{"compound": "Pd4Ru3CoSi4", "space_group": "I-42m", "method": "AM05", "remark": "doubtful: it includes the strain energy of another functional's geometry", "formation energy referenced to the P4/nmm phases of CoPdSi and RuPdSi [meV per atom]": 3.377}